Calculated properties

1. In2Cu3Pd4 (C2/m), (001) surface, 15.9 Å film: HSE06 hybrid DFT calculated band gap 0.0 eV
2. V2Ti (I4/mmm), (110) surface, 8.6 Å film: GGA-PBEsol calculated band gap 0.0 eV
3. Al10Co2NbTi (I4/mmm): HSE06 hybrid DFT calculated band gap 0.0 eV
4. PdNi2Zn3, (110) film, about 8 Å thick: BEEF-vdW calculated band gap 0.0 eV